Computed values

HfO2/SiO2 on Si0.75Ge0.25(001) strained to Si, added S atom (bonded to 1 Si at 2.04 Å; 0.4 Å into the amorphous SiO2 from the Si0.75Ge0.25/SiO2 interface at the channel's upper face) at a Si dangling bond (backed by one Ge, one O and one Si) with added S (charge -1; 0.2 Å into the Si0.75Ge0.25 from the Si0.75Ge0.25/SiO2 interface at the channel's upper face) in a stack
functional: HSE06 ΔSCF
remark: atoms' shifts narrowly missed their lab check; one small model of the interface; the alloy is an ordered stand-in
S 2p3/2 line position on the binding-energy scale (Si0.75Ge0.25 VBM at zero, calibrated to one measured line): 159.22 eV

clean C54-TiSi2(001) slab, S atom (bonded to 2 Si and Ti of the surface) of reacted SF4 (split into S (on Si and Ti), 3 × F (on Ti) and F (on Si and Ti)), adsorbed at an areal density of 0.64/nm²
functional: r²SCAN ΔSCF on r²SCAN+rVV10 geometries
remark: its lab check passed, but had no case like this; the thin slab distorts; the surface is metastable, as it has a lower form; other products may be lower
S 2p3/2 core-level binding energy (CLBE, Fermi-level reference, aligned to one measured peak): 162.14 eV